First-principles data

α-Al2O3 (R-3c), interstitial Au, net spin 0 μB at charge +5 and 1 μB at charge +4; HSE06 (remark: the same atoms are lower as another defect; one charge is never the lowest (negative U); an unsure charge correction; such barriers missed their lab check, and real ones can be far lower); classical barrier to hole trapping by the defect in charge state +4, from configuration-coordinate curves 0.29 eV; Marcus-theory energy barrier to hole capture, initial charge +4 0.28 eV
CH2OH(ads) → CH2(ads) + OH(ads) on Ir(211); rev-vdW-DF2 (remark: this method missed its lab check); forward activation barrier from the adsorbed reactant 0.53 eV
ScI3* + Al* → AlI* + ScI2* on Al3Sc(111) (mixed Al/Sc termination); r2SCAN+rVV10//rev-vdW-DF2 (remark: this method puts whole depositions too far uphill); ΔE_rxn (species adsorbed separately) 0.83 eV
In-Ga-O in the amorphous phase (In:Ga at. ratio 3:1), O atom (of a hydroxyl; neighbours In at 2.21 Å (which has 6 O), In at 2.25 Å (6 O), In at 2.41 Å (7 O); H at 0.973 Å; 0.97 Å from the defect) at interstitial H (charge +1; as a hydroxyl; nearest metals In at 2.7 Å, In at 2.8 Å, In at 2.8 Å, Ga at 3.0 Å and In at 3.2 Å), convolved with a 1 eV broadening function, energies calibrated on the observed peak of ZnO; r2SCAN with a full core hole (remark: not checked against measurements; a learned potential made the glass; includes a lasting rearrangement of the glass); σ_peak (O K-edge absorption, 1st of 2 peaks) 1.58 Mb; absolute height of the 2nd of 2 peaks in the oxygen K-edge absorption spectrum 0.66 Mb
ordered In0.125Al0.875N (Cm, No. 8), Zr_In defect, ordered alloy; HSE06 (remark: a lower state may be missing; a further charge may be stable; this method missed its lab check); max. stable charge state q 1 e; lowest stable defect charge state 0.00 e
hydroxylated m-ZrO2(001) (7.5 bridging OH nm⁻²), reaction O-H* + Hf(NMe2)4 → O-Hf(NMe2)3* + HNMe2 (first ligand exchange), 1.07 nm² surface cell; ωB97M-V//r2SCAN+rVV10 (remark: not checked against measurements; crowded by its periodic images); pre-reaction adsorption energy, negative when bound -2.57 eV
Ta3N5 (Cmcm), B on N's site, on the 4c site with 4 Ta neighbours at a mean 2.14 Å, with the pure elements as reservoirs; r2SCAN with HSE06 band edges (remark: a lower state may be missing; an unsure finite-size correction; not checked against measurements); midgap formation energy 0.15 eV; favored charge state for the Fermi level at the gap center 6 e
dissociative electron capture by gaseous RuH(CO)2 to give Ru(CO)2 + H⁻; PBE0-D3(BJ)//ωB97X-D3(BJ) (remark: not checked against measurements); thermodynamic threshold energy at 0 K 2.06 eV
near-interfacial As DB backed by one Al and two Ga in the Al2O3/GaAs(001) heterostructure (As-terminated substrate), 1.0 Å into the GaAs from interface 2, the lower As-terminated (001) face of GaAs against Al2O3, total charge 0, reaction: As-H → bare As + H in a nearby bond; HSE06 + transition-state theory with a kT/h prefactor (remark: one path at one site in one model; the bonds that change differ from those named; the products have a lower arrangement; not checked against measurements); base-10 logarithm of the reverse rate constant (s⁻¹) including zero-point energy at 125 °C 7.4; base-10 logarithm of the reverse rate constant (s⁻¹) including zero-point energy at 400 °C 9.9
C2 on Si-terminated C54-TiSi2(111); rev-vdW-DF2 (remark: this method missed its lab check); formation energy w.r.t. CH4(g) + H2(g) 3.54 eV
dissociative electron capture by gaseous GeCl4 to give GeCl3 + Cl⁻; CCSD(T)//ωB97X-D3(BJ) (remark: not checked against measurements); thermodynamic threshold energy at 0 K 0.31 eV
aqueous Si-Ge scission with NH3 as the etching species (SiH2(GeH3)-GeH3 cluster for SiGe), adduct-free direct pathway, 1 M etchant, 3 added explicit waters; LC-ωPBE-D3(BJ)/SMD//B3LYP-D4 (remark: this method missed its lab check; no saddle was found, so a constrained structure stands in for it); free energy of TS1 (forming Si-N, breaking Si-Ge) relative to isolated reactants at 25 °C 134.7 kJ mol⁻¹
Mo (Im-3m), Al-C pair (Al on Mo's site and interstitial C), 108-site supercell; r2SCAN (remark: not checked against measurements; the interaction reaches far, so further shells and periodic images may matter; only an order of magnitude, with no vibrational entropy); log10 of the equilibrium association constant K = [XY]/([X][Y]) in dilute solution at 100 °C (pair and free-solute concentrations per host atom) 6.5; log10 of the equilibrium association constant K = [XY]/([X][Y]) in dilute solution at 400 °C (pair and free-solute concentrations per host atom) 3.7
SrPtSb (P-6m2, No. 187), relaxed using the r2SCAN functional; r2SCAN + Boltzmann transport with a constant relaxation time (remark: this method missed its lab check on Hall coefficients for a constant mean free path; without dispersion, so weakly bound layers or chains may lie too far apart; so anisotropic that a polycrystal's value can lie far from the mean); weak-field ordinary Hall coefficient at 295 K with the magnetic field along the a axis 2.20 ×10⁻¹⁰ m³/C; ordinary weak-field Hall coefficient at 295 K with the field along the c axis (negative for electron-like carriers) 6.38 ×10⁻¹⁰ m³/C; orientation-averaged normal Hall coefficient at 295 K (low field, negative for n-type conduction) 3.59 ×10⁻¹⁰ m³/C
anatase titanium(IV) oxide (I4_1/amd, No. 141), H_i–N_O pair, charge 0, Cs symmetry, local vibrational mode: the 2nd highest of 2, a bend or wag of H across its bond to N; RPBE at r2SCAN's lattice (remark: may lie within the host's longitudinal optical band); vibrational frequency in the harmonic approximation 898 cm⁻¹
a-InGaZnO4 at a low density of 5.53 g/cm³, O atom (bonded to 2 In and 2 Zn; 3.22 Å from the defect) at interstitial H (charge +1; as a hydroxyl; nearest metals Ga at 2.4 Å, In at 2.7 Å, Ga at 2.8 Å, Zn at 2.9 Å and In at 3.5 Å); HSE06 on r2SCAN geometries (remark: such values missed their lab check; a learned potential made the glass; the sign means little, as η is near 1); ¹⁷O NMR quadrupolar coupling parameter C_Q -2.99 MHz